Q: What does transition-state theory on RPBE//r2SCAN+rVV10 give for the etch step (*Si)SiF3 + H2O(g) → *SiH + SiF3(OH)(g) (H2O breaking the last Si-Si back bond; once the site has reacted with 2 HF) on (111) surface of silicon with one H atop every top-layer Si atom (lateral cell area of 1.15 nm²) (remark: r2SCAN+rVV10 missed its lab check on barriers; a lower path may exist)?
A: The log10 of the rate in s⁻¹ at which a free site reacts over the barrier with the gas at 1 Torr, 25 °C is -27.6, the log10 of the rate in s⁻¹ at which a free site reacts over the barrier with the gas at 1 Torr, 250 °C is -14.7 and the log10 of the rate in s⁻¹ at which a free site reacts over the barrier with the gas at 1 Torr, 600 °C is -7.8.

Q: What does transition-state theory on RPBE//r2SCAN+rVV10 give for the etch step (*NH)(*O)2SiF + CH3F(g) → (*O)2SiF2···*NH(CH3) (CH3F adding across the Si-N back bond; NH in place of one of the site's O neighbours) on α-cristobalite SiO2(101) with 4.9 single Si-OH groups per nm² (lateral cell area of 1.63 nm²) (remark: r2SCAN+rVV10 missed its lab check on barriers)?
A: The log10 of the rate in s⁻¹ at which a free site reacts over the barrier with the gas at 1 Torr, 25 °C is -46.1, the log10 of the rate in s⁻¹ at which a free site reacts over the barrier with the gas at 1 Torr, 250 °C is -25.6 and the log10 of the rate in s⁻¹ at which a free site reacts over the barrier with the gas at 1 Torr, 600 °C is -14.5.